DFT results

CdTe(001) covered by Be by r²SCAN → interface energy 1.52 J/m²
β-Ga<sub>2</sub>O<sub>3</sub>(010) covered by HfC by r²SCAN → interface energy -0.65 J/m²
GaAs(001) covered by YSi by r²SCAN → interface energy -0.96 J/m²
VIr3 on GaN(10-10) by r²SCAN → interface energy 2.56 J/m²
InAlAs<sub>2</sub>(001) covered by NbGe<sub>2</sub> by r²SCAN → interface energy 1.17 J/m²
BeTe(001) covered by LaSi by r²SCAN → interface energy -0.53 J/m²
Si(111) covered by CuS<sub>2</sub> by r²SCAN → interface energy -0.41 J/m²
4H-SiC(0001) covered by MgCu<sub>2</sub> by r²SCAN → interface energy 1.57 J/m²
AlGaSb<sub>2</sub>(001) covered by ScB<sub>12</sub> by r²SCAN → interface energy 1.16 J/m²
ZnO(10-10) covered by LaIr<sub>5</sub> by r²SCAN → interface energy -1.37 J/m²
3C-SiC(110) covered by WP<sub>2</sub> by r²SCAN → interface energy 2.65 J/m²
GaSb(110) covered by Y<sub>3</sub>Si<sub>5</sub> by r²SCAN → interface energy -0.13 J/m²
ZrMo2 on Ga2AsP(001) by r²SCAN → interface energy 0.24 J/m²
GaSb(110) covered by Ti<sub>2</sub>AlN by r²SCAN → interface energy -0.48 J/m²
Si(001) covered by WSi<sub>2</sub>, with segregated Ti by r²SCAN → interface energy 1.42 J/m²
InAlAs<sub>2</sub>(001) covered by Y by r²SCAN → interface energy -2.77 J/m²
β-Ga<sub>2</sub>O<sub>3</sub>(100) covered by NiSi<sub>2</sub> by r²SCAN → interface energy 1.51 J/m²
HfC on GaAs(001) by r²SCAN → interface energy 0.82 J/m²
Si(001) covered by Er<sub>3</sub>Si<sub>5</sub>, with segregated Au by r²SCAN → interface energy 0.63 J/m²
AlGaN<sub>2</sub>(10-10) covered by CaSi<sub>2</sub> by r²SCAN → interface energy 0.66 J/m²
6H-SiC(000-1) covered by ZrRu<sub>2</sub> by r²SCAN → interface energy 0.88 J/m²
PdSn on O-terminated diamond(001) by r²SCAN → interface energy -1.15 J/m²
CdS(000-1) covered by HfNi<sub>2</sub>Ga by r²SCAN → interface energy -0.65 J/m²
Hf2Au on InP(001) by r²SCAN → interface energy -0.31 J/m²
Al on GaAs(110) by r²SCAN → interface energy 0.57 J/m²
AlN(10-10) covered by ReO<sub>3</sub> by r²SCAN → interface energy -2.48 J/m²
Ge(110) covered by HfGa<sub>3</sub> by r²SCAN → interface energy 0.91 J/m²
ZnO(0001) covered by Ca<sub>2</sub>N by r²SCAN → interface energy -4.81 J/m²
GaN(10-10) covered by Bi by r²SCAN → interface energy 1.61 J/m²
Ge(001) covered by ReSi by r²SCAN → interface energy 1.54 J/m²
N-terminated diamond(001) covered by Nb<sub>2</sub>AlC by r²SCAN → interface energy 1.26 J/m²
GaN(0001) covered by NbS by r²SCAN → interface energy 1.05 J/m²